First-principles data

According to GW (G₀W₀@HSE06), trigonal Hf2TiSiC4 [P3m1] (P3m1-type order, 10% pairs of dissimilar atoms) has a calculated band gap E_g of 1.35 eV.
At the r²SCAN+rVV10 level, tetragonal Ni8Li [I4/mmm] shows a formation energy from the elements of 0.05 eV atom⁻¹.
According to DFT (PBEsol), CrBi4Te7 [C2/m] (-0.8% biaxial strain in the (010) plane) has an a-axis lattice constant of 13.92 Å, a b-axis lattice constant of 4.345 Å, a length of lattice vector c of 12.96 Å, a ρ of 7.804 g/cm³, an average nearest-neighbour interatomic distance of 2.926 Å and a shortest Te nearest-neighbour distance of 2.682 Å.
According to DFT (PBEsol), monoclinic Na4GaCl5 [C2/m] (-2% (001) biaxial strain) has an electron effective mass m* of 1.25 m₀.
At the DFT (PBEsol) level, triclinic Li4MnVAs3O12 [P1] shows a lowest optical phonon frequency at Γ (imaginary shown as negative) of 63.51 cm-1.
At the PET-MAD-S 1.6 (machine-learned potential) level, monoclinic BaPbAs [P2_1/m] (remark: without LO-TO splitting) shows a maximum zone-center phonon frequency (no LO-TO splitting) of 210 cm-1.
At the r2SCAN meta-GGA level, cubic BaSrNiSbO6 [F-43m] shows an a-axis lattice constant of 7.929 Å, a ρ of 6.680 g/cm³, an average nearest-neighbour interatomic distance of 2.136 Å, a shortest Sr nearest-neighbour distance of 2.804 Å and a largest Sr–ligand distance in the first coordination shell of 2.804 Å.
Measurements on MnRh (tetragonal CuAu (L1_0) type, P4/mmm) find an ordered moment of 2.3 μB (for Mn, 77 K, neutron diffraction). At the PBEsol+SOC level, CsCl-type MnRh shows a DOS within ~0.2 eV of E_F of 0.774 states/eV per atom, a highest spin moment of any atom of 3.386 μ_B and a maximum absolute site-resolved orbital moment m_orb of 0.024 μ_B.
At the r2SCAN meta-GGA level, AlB2-type zirconium diboride [P6/mmm] (ε_[0001] = +2%, uniaxial) shows an average transverse strain of -0.363 %.
At the r²SCAN+D3(BJ) level, orthorhombic stannous oxide [Pmn2_1] (sheared by +2.25% between the [100] and [001] axes) shows an average nearest-neighbour interatomic distance of 2.122 Å, a shortest O nearest-neighbour distance of 2.122 Å and a largest O–ligand distance in the first coordination shell of 2.135 Å.
At the PET-OMAD-S (machine-learned potential) level, Sn3SeTe2 [P-3m1] (+1% uniaxial strain along [0001]) shows a lowest optical phonon frequency at Γ (imaginary shown as negative) of 27.48 cm-1.
According to rev-vdW-DF2, hexagonal MoReTe4 [P-6m2] has a ρ of 8.606 g/cm³, an average nearest-neighbour interatomic distance of 2.719 Å, an a-axis lattice constant of 3.587 Å, a length of lattice vector c of 13.72 Å and a mean distance d_avg of the 3 nearest atoms from the Te site of 2.719 Å.
According to LDA+U, tetragonal KLuTe4 [P4/nbm] has a lowest optical phonon frequency at Γ (imaginary shown as negative) of 36.63 cm-1.
According to r2SCAN meta-GGA, monoclinic Mg4CdHgZn2Se8 [Pm] has a formation energy from the elements of -1.05 eV atom⁻¹.
At the PET-OMat-S (machine-learned potential) level, Fe2CoNiB4 [Amm2] (-1% biaxial strain in the (010) plane) shows a mean atomic volume of 7.8 Å^3/atom.
According to MS-B86bl, Mg2FeO4 [Cmmm] (spins parallel) has a net magnetic moment μ of 0.29 μB per atom.